Calculated properties

| Crystal | Symmetry | System | Method | Remark | Result |
|---|---|---|---|---|---|
| reaction Al(iPr-amd)I* → AlI* + iPr-amd* on Al/Ni-terminated NiAl(110) | - | iPr-amd: N,N'-diisopropylacetamidinate | rev-vdW-DF2 | this method missed its lab check; a bond is so stretched that an adsorbate may be little more than its pieces; the saddle has no imaginary mode on a rigid slab; the barrier may be far too high, as the path may not begin at the reactant's lowest pose; DFT didn't follow the whole path | activation energy from the adsorbed reactant 1.11 eV |
| Heusler MgNi2In | Fm-3m | - | r2SCAN + spin-orbit coupling | not checked against measurements | S_F, summed over both spins 40.0 Å⁻²; average Fermi velocity 6.64 ×10⁵ m/s; DOS at E_F 0.561 states/(eV atom) |
| wurtzite InN | P63mc | Cl on N's site | DD-RSH-CAM + a hydrogenic model with r2SCAN's band mass | an unsure finite-size correction; this method missed its lab check | (+2/+1) CTL above the VBM 0.66 eV; (+2/+1) CTL below the CBM 0.02 eV; (+1/0) CTL above the VBM 0.68 eV; (+1/0) CTL below the CBM 0.00 eV |
| indium arsenide | F-43m | selenium on an arsenic site at an antiphase domain boundary lying on (110), after shear displacement parallel to the boundary plane, starting from the ideal structure, defect charge q = +1 | PBEsol on r2SCAN geometries | not checked against measurements | segregation energy at the site closest to the fault plane (negative = bound) 0.414 eV; ΔE_seg (most favorable site near the fault, negative = segregation favored) -0.040 eV |
| CF/W(110) adsorption system | - | - | rev-vdW-DF2 | - | net QTAIM charge on the adsorbate -1.03 e; adsorption-induced work function shift Δφ for a surface area of 1.14 nm² per adsorbate 0.21 eV; maximum harmonic vibrational wavenumber of the adsorbate 1009 cm-1 |
| ruthenium aluminide | Pm-3m | randomly distributed Al_Ru substitutional defects, 6.1 defects per 100 lattice sites, i.e. 12% of the Ru sublattice | PBEsol | - | theoretical density 7.36 g/cc; ΔV/V_0 vs. the defect-free crystal with equal site count (uncertainty ≥ 0.5 percentage points) 1.8 % |
| TiCl4/H(1 ML, fcc)/Ru(0001) | - | intact molecule, surface coverage 0.99 nm^-2 | r2SCAN+rVV10 | - | min. nonbonded d(Cl···Ru), Cl in adsorbate, Ru in surface 3.85 Å; largest change in Ti–Cl bond distance upon adsorption 0.004 Å |
| CHCHC* + O* → CCHC* + OH* step on the (111) surface of Rh | - | - | RPBE//rev-vdW-DF2 | - | activation energy relative to the separately adsorbed reactants 1.56 eV |
| gallium arsenide | F-43m | under uniaxial compression along [100], all other stress components relaxed | r2SCAN | - | ε_trans along [010] at ε_axial = −12% 4.4 %; ε_trans along [010] at ε_axial = −14% 5.3 %; ε_trans along [010] at ε_axial = −16% 6.2 %; ε_trans along [010] at ε_axial = −18% 7.1 %; ε_trans along [010] at ε_axial = −20% 8.1 %; ε_trans along [010] at ε_axial = −22% 9.1 % |
| the gas-phase reaction Zn(allyl)2 → Zn(allyl) + allyl | - | - | PBE0-D3(BJ) | not checked against measurements | bond dissociation enthalpy at 298 K 213.6 kJ/mol; reaction entropy at 298 K and 1 bar 175 J/(mol K) |
| antiparallel SnS2 bilayer at the midpoint of the sliding path from AbC AcB to AbC BaC | - | stacking listed bottom to top, anions in uppercase | LDA | not checked against measurements | relative energy ΔE (reference: AbC AcB stacking) 22.12 meV per unit cell; interlayer spacing d (between the facing atomic planes) 2.945 Å |
| low-density a-InGaZnO4 (ρ = 5.24 g/cm³) | - | O atom (bonded to 2 Ga and 1 Zn; 3.93 Å from the defect) at interstitial H (charge -1; as H on metal; nearest metals In at 1.8 Å, In at 2.8 Å, Ga at 3.0 Å, Zn at 3.2 Å and In at 3.3 Å) | HSE06 on r2SCAN geometries | such values missed their lab check; a learned potential made the glass; usually not the lowest form at this charge; includes a lasting rearrangement of the glass | ¹⁷O quadrupolar coupling constant C_Q 5.46 MHz |
| hydroxylated m-HfO2(001) (7.6 μ-OH per nm²) | - | band of the Si-O stretch of O bonded to two Hf and Si (mixed with the skeletal bend at Si bonded to three C and O; one mode per cell) at the reacting site after the step O-H* + SiMe3(NMe2) → O-SiMe3* + HNMe2, slab model with a cell area of 1.1 nm² | r2SCAN+rVV10 | not checked against measurements; the product may have lower forms | out-of-plane IR intensity per cell 190 km/mol |
| HF attack on cyclic SiF2O(SiH2O) (a molecular model of strained SiO2) in aqueous solution with cleavage of the Si–O bond at SiF2-O | - | with 3 extra explicit water molecules and 1 M etchant, via an associative route | ωB97M-V/SMD//B3LYP-D4 | this method missed its lab check | electronic complexation energy (reactant complex minus separated reactants) -15.9 kJ/mol; electronic energy of formation of the first intermediate (adduct) from the isolated reactants -80.3 kJ/mol; electronic energy of the second transition state relative to the separated reactants (Si-F forms and 2 H transfers) -47.9 kJ/mol; E_elec rel. to isolated reactants (2nd intermediate, adduct) -112.1 kJ/mol; electronic energy of INT3 (adduct) relative to the separated reactants -121.6 kJ/mol; TS3 electronic energy (Si-O bond breaks, vs. free reactants) -112.0 kJ/mol |
| polar orthorhombic HfO2 (space group 29) with cation-site Ba at 3.12% and compensating O vacancies on 1.56% of the O sublattice | - | uniform switching with polar-spacer interchange, (111) film, ε_biax = 0%, one quasirandom Hf31BaO63 cell | r2SCAN+rVV10 | this method missed its lab check; another path to the same state is lower; real films switch at far lower fields | intrinsic coercive field from max. dE/dP along the path, forward switching 15.2 MV/cm; intrinsic coercive field from the maximum slope of the switching path, backward 11.4 MV/cm |
| ZrO2 | Pca21 | interstitial Si | G0W0 from r2SCAN + r2SCAN relaxation energies | a lower state may be missing; the host's gap may be too narrow; not converged with the cell's size; not checked against measurements | (+2/0) CTL above the VBM 4.33 eV |
| HZO | Pc | oxygen–zirconium divacancy (VO–VZr), polar orthorhombic phase, Hf and Zr in alternate (001) planes, charge -1, spin 1/2, on the O site with 1 Hf and 2 Zr at a mean 2.11 Å, about C1 symmetry, nucleus: O with 2 Hf at 2.10 to 2.11 Å and 1 Zr at 2.11 Å, 2.7 Å from the atom with the most spin | HSE06 | this charge is never the stable one | ¹⁷O principal hyperfine coupling constant (smallest in magnitude) -1.88 MHz; principal component of A(¹⁷O) with the second-largest magnitude -2.14 MHz; ¹⁷O A-tensor eigenvalue of largest magnitude -13.5 MHz; core spin-polarisation contribution to A_iso(¹⁷O) 3.02 MHz |
| one Pb atom on free-standing pristine monolayer 1H-NbS2 | - | - | r2SCAN+rVV10 on rev-vdW-DF2 geometries | not checked against measurements; noisy, as this method makes the sheet falsely magnetic | through-plane migration barrier across the sheet from the landing site 6.15 eV |
| the aqueous reaction HF + Ge(SiH3)3(SiH2OH) → SiH2F(OH) + GeH(SiH3)3 | - | undissociated molecules at 1 mol/L in pure water, no explicit solvent | LC-ωPBE-D3(BJ)/SMD//B3LYP-D4 | checked against only a few measurements; the continuum hydrates HF too weakly | G(products) − G(reactants) at 25 °C -110.8 kJ/mol |
| Hf0.5Zr0.5O2 in the tetragonal P42/nmc phase with 6.25% germanium substitution on the cation sublattice | - | -1% biaxial strain relative to the polar phase's (111) plane, lowest-energy orientation for this phase, one Hf15Zr15Ge2O64 SQS cell | r2SCAN | the same calculation in r2SCAN+rVV10 missed its lab check; the tetragonal cell is distorted, and is tetragonal only on average | energy difference from the polar Pca2_1 film, E − E_film(Pca2_1) -11.3 meV per formula unit |
| interstitial C inside the layer in free-standing monolayer 1T-PtSe2 | - | - | dielectric-dependent range-separated hybrid r2SCAN | - | stable defect charge q (E_F = midgap) 0.00 e; upper end of the range of stable charges 1 e; lowest accessible stable charge state q -1 e |
| O vacancy with added F near the interface of Al2O3 on As-terminated In0.5Ga0.5As(001) | - | 1.0 Å into the amorphous Al2O3 from interface 1, the upper As-terminated (001) face of In0.5Ga0.5As against Al2O3 | r2SCAN | one site in one model; includes a wider rearrangement of the stack; not checked against measurements | binding energy relative to an isolated F atom (positive if bound) with the Fermi level at the valence band maximum of In0.5Ga0.5As 5.13 eV; energy released on binding a free F atom with the Fermi level in the middle of the In0.5Ga0.5As band gap 5.03 eV; E_bind(F) (isolated-atom reference, exothermic positive, E_F = E_CBM of In0.5Ga0.5As) 4.94 eV |
| CsCl-type ReTi | - | J ⟂ [100] within the (001) surface plane, single crystal, Fuchs-Sondheimer-type diffuse surfaces with p = 0 | r2SCAN + a Boltzmann size-effect model | not checked against measurements; its bulk resistivity comes from a calculation that missed its lab check | film resistivity ρ at t = 5 nm, T = 295 K 12.9 μΩ-cm; film resistivity ρ at t = 10 nm, T = 295 K 9.72 μΩ-cm; film resistivity ρ at t = 20 nm, T = 295 K 8.06 μΩ-cm |
| vacant O site near the boundary between non-crystalline Al2O3 and non-crystalline In3GaZn2O8 | - | 2.4 Å into the amorphous In3GaZn2O8 from interface 2, total charge +1, reaction: H in the O vacancy → the vacancy + H on a nearby anion | HISS | one path at one site in one model; may include a change elsewhere in the stack; not checked against measurements | forward activation energy 1.26 eV; reverse energy barrier 1.24 eV; reaction energy 0.01 eV |
| amorphous Ga2O3 | - | O atom (bonded to 4 Ga at 1.83 to 2.09 Å), defect-free, quenched sample 3 | HSE06 on r2SCAN geometries | such values missed their lab check; a learned potential made the glass | ¹⁷O quadrupolar coupling constant C_Q -3.19 MHz |
| Tm-doped monoclinic Hf0.5Zr0.5O2 (P21/c) with Tm on 18.8% of cation sites and charge-compensating vacancies on 4.69% of O sites | - | zero stress, one Hf13Zr13Tm6O61 special quasirandom structure (SQS) | r2SCAN+rVV10 | - | mean Z* of Tm 3.84 e; mean Z* of Hf 5.12 e; mean Z* of Zr 5.10 e; mean Z* of O -2.56 e |
| monoclinic (P21/c) ZrO2 with Co on 3.12% of the cation sites and compensating vacancies on 1.56% of the O sites | - | stress-free, one quasi-random Zr31CoO63 cell | r2SCAN+rVV10 | - | average Bader charge of Co 1.37 e; average Bader charge of Zr 2.68 e; average Bader charge of O -1.34 e |
| EI fragmentation ZrCl(OH)2 + e⁻ → [OH]⁺ + ZrCl(OH) + 2e⁻ (gas phase) | - | - | CCSD(T)//ωB97X-D3(BJ) | not checked against measurements; a ground state's spin is unsure | thermochemical threshold at 0 K 18.70 eV |
| PdLa | Cmcm | single-crystalline, specularity parameter p = 0, average over crystal orientations | r2SCAN + a Boltzmann size-effect model | not checked against measurements; its bulk resistivity comes from a calculation that missed its lab check | ρ(295 K) of a square wire, w = h = 5 nm 49.7 μΩ-cm; ρ(295 K) of a square wire, w = h = 10 nm 36.2 μΩ-cm; ρ(295 K) of a square wire, w = h = 20 nm 29.6 μΩ-cm; ρ(295 K) of a square wire, w = h = 50 nm 25.9 μΩ-cm |
| Si(100)-(2×1), with one H on each dimer atom | - | reaction Si-H* + Si2Cl6 → Si-Cl* + SiH(SiCl3)Cl2 (ligand's swap with surface hydrogen; SiCl3 = trichlorosilyl), 1.18 nm² cell | transition-state theory on HSE06-D3(BJ)//r2SCAN+rVV10 | not checked against measurements | log10 of the first-order rate constant in s⁻¹ for barrier crossing from the adsorbed state at 300 °C -0.5; log10 of the first-order rate constant in s⁻¹ for barrier crossing from the adsorbed state at 400 °C 1.4 |
| (111) surface of iridium carrying 3.9 Br per nm² on the terrace | - | etch step *IrBr2 + *Br → IrBr3(g) (the Ir is an adatom, and takes Br from the terrace), in-plane supercell area: 1.02 nm2 | rev-vdW-DF2//r2SCAN+rVV10 | not checked against measurements; a structure isn't fully relaxed; its electronic state is in doubt; the open-shell product is less sure | product desorption energy, starting from its lowest-energy adsorption mode found 4.68 eV |
| AlN(10-10) with 1 ML NH2 atop surface Al and 1 ML H atop surface N (one per site) | - | band of the rock of CH3 bonded to Si (mixed with the rock of NH2 bonded to Al; the 2nd highest in wavenumber of 3 such; 2 modes per cell) at the reacting site after the step N-H* + SiMe3(NMe2) → N-SiMe3* + HNMe2, slab model with a cell area of 0.9 nm² | r2SCAN+rVV10 | the product may have lower forms | ω_harm (lowest mode of the band) 752 cm-1; highest harmonic frequency in the band 765 cm-1; ω_harm for an E-field along the surface normal 759 cm-1; harmonic frequency for in-plane polarization 753 cm-1 |